[LDA on r2SCAN+rVV10 geometries] polar orthorhombic Hf0.5Zr0.5O2(111) thin film (space group Pca2_1) with rhodium (111) top and bottom electrodes shorted together, 6 cation planes thick, ordered alloy, fcc Rh strained to fit the film, abrupt single-domain model, polarization counted from cubic fluorite, with 1/2 O removed and 1/2 N added for each outermost cation at its top interface, polarized away from the top interface (remark: not checked against measurements; includes any change in the interface's reconstruction): energy change from the stoichiometric interface (relative to O2 and N2 at 0 K, uncorrected) = 2.26 eV per O replaced